CeSn3 (space group Pm-3m) by BLYP -> spin moment of Ce 0.91 μB
BeTe (space group F-43m) by HSEsol -> computed band gap 2.5 eV [expt.: band gap = 2.8 eV (indirect)]
sinoite (N2OSi2) by LAK -> formation energy -1.8 eV/atom [expt.: formation enthalpy = -887.5 kJ/mol (sinoite, 298.15 K)]
α-NiS (space group P63/mmc) by DFT (r2SCAN) -> elastic constant C33 180 GPa, elastic constant C44 43.5 GPa, elastic constant C66 57.0 GPa
CsLu7S11 (space group Cmce) by PBE+D3 -> formation energy -2.1 eV/atom
P2Se5 (space group P2_1/c) by revTPSS -> lattice constant a 7.037 Å, lattice constant b 21.009 Å, lattice constant c 5.822 Å, cell angle β 113.59 degrees
gamma-TiAl (space group P4/mmm) by revTPSS -> isotropic shear modulus 75.9 GPa, isotropic Young's modulus 189 GPa, isotropic Poisson's ratio 0.243, elastic constant C11 220 GPa, elastic constant C12 57.8 GPa, elastic constant C13 91.0 GPa [expt.: TiAl (γ, P4/mmm): shear modulus = 70.1 GPa, Young's modulus = 185 GPa (298 K), Poisson's ratio = 0.238]
rock-salt EuSe (space group Fm-3m) by DFT (r2SCAN) -> formation energy -2.3 eV/atom [expt.: formation enthalpy = -392.4 kJ/mol (rock-salt, 298 K)]